Computed values

With r2SCAN+rVV10, we obtain for CdMg2Te3 (Cc, monoclinic) a bulk modulus of 40 GPa.
Calculations on Fe4Li4GeAs3 (P4mm, tetragonal) with r2SCAN yield a volume of 15.4 Å³ per atom.
With r2SCAN+U+rVV10, we obtain for VSn3O5 (P2_1/c, monoclinic) an energy of formation of -1.82 eV per atom.
Calculations on the (310) surface of BaReO3 (Pm-3m) with r2SCAN yield a surface energy of 1.36 J/m².
With r2SCAN, we obtain for K2NiF4-type RuBa2O4 (I4/mmm, tetragonal) a volume of 15.5 Å³ per atom.
Calculations on fluorite-type lanthanum dihydride (Fm-3m, cubic) (temperature: 300) with Boltzmann equation in PET-MAD, on a structure that the potential relaxed and DFT didn't (remark: without scattering by electrons; metallic, and in good metals electrons carry most of the heat; the lattice part leaves out scattering by electrons, so may be too high) yield a mean lattice thermal conductivity at 300 K by the Boltzmann equation in a learned potential of 14.53 W/(m K), a lattice thermal conductivity in its best direction at 300 K by the Boltzmann equation in a learned potential of 14.53 W/(m K), a lattice thermal conductivity in its worst direction at 300 K by the Boltzmann equation in a learned potential of 14.53 W/(m K), a ratio of the best direction's lattice thermal conductivity to the worst's at 300 K by the Boltzmann equation in a learned potential of 1.00, a mean lattice thermal conductivity with one isotope of each element at 300 K by the Boltzmann equation in a learned potential of 14.53 W/(m K) and a lattice thermal conductivity along a at 300 K by the Boltzmann equation in a learned potential of 14.53 W/(m K).
With r2SCAN+rVV10, we obtain for SnBaSb2S6 (P2_1/c, monoclinic) a net moment of 0.00 μB per atom.
With r2SCAN, we obtain for the (001) surface plane of Fe6Mn2Ta (I4_1/amd, tetragonal) a surface energy of 2.46 J/m².
With a learned potential, on a structure that the potential relaxed and DFT didn't, we obtain for Cr6NiMgLi6O14 (R-3, rhombohedral) a volume by a learned potential, on a structure that it relaxed and DFT didn't of 8.68 Å³ per atom, a formation energy by a learned potential, on a structure that it relaxed and DFT didn't of -2.357 eV per atom and an energy above rivals by a learned potential, on a structure that it relaxed and DFT didn't of 11 meV per atom.
Calculations on Sc2SbS5 (C2, monoclinic) with r2SCAN+rVV10 yield a density of 3.34 g/cm³, an energy above competing phases of 48 meV/atom and a cohesive energy of 4.76 eV/atom.
With r2SCAN+U, we obtain for MoFeMgO4 (Imma, orthorhombic) a volume of 11.2 Å³ per atom.
With PBEsol, we obtain for Al2Au5SrAs (Pmma, orthorhombic) a net moment of 0.00 μB per atom.